{"formula": "LaZnAs2", "case": "(100) film, about 8 Å thick (on the ordered crystal's own axes), with Mg for the outermost Zn", "xc": "DFT (PBEsol)", "WF [eV]": 3.71}
{"formula": "V5GaGe2", "sg": "I4/mcm", "case": "(101) surface, 4.3 Å film", "xc": "r2SCAN meta-GGA", "WF [eV]": 4.32}
{"formula": "Ag4Al3", "sg": "Immm", "case": "(100) surface, 4.6 Å film", "xc": "DFT-LDA", "WF [eV]": 4.58}
{"formula": "Hf₂Ni₂Ti(001)", "sg": "Immm, orthorhombic", "case": "4.2 Å thick film", "xc": "vdW-DF3-opt2", "WF [eV]": 3.62}
{"formula": "Rh2ZnGe", "sg": "P4/mmm", "case": "(110) surface, 6.4 Å film", "xc": "BEEF-vdW", "WF [eV]": 4.82}
{"formula": "CrIr2Rh", "sg": "I-4m2", "case": "(100) surface, 5.6 Å film", "xc": "r²SCAN+rVV10", "WF [eV]": 5.01}
{"formula": "FeNi₃(112̄0)", "sg": "R3̄m, rhombohedral", "case": "4.9 Å thick film", "xc": "HSE12s", "remark": "doubtful", "WF [eV]": 4.15}
{"formula": "Ag₃Al₂Zn₃(010)", "sg": "C2/m, monoclinic", "case": "9.1 Å thick film", "xc": "HSE06 hybrid DFT", "WF [eV]": 4.43}